formula, space group, system, method, bond length P-O (at the defect) [Å]
4H-SiC, P63mc, "P on Si's site next to interstitial O, 4H polytype, charge -1, Cs symmetry", PBEsol at r2SCAN's lattice, 1.785